First-principles data

- C15 ScAl2, uniaxial ε_[111] = +1.5%, ε_⊥ = 0: DFT (PBEsol) mean distance to the closest neighbouring atom 2.819 angstrom, shortest center-to-vertex distance in the Sc coordination polyhedron 3.123 angstrom, maximum distance from Sc to its first-shell neighbors 3.299 angstrom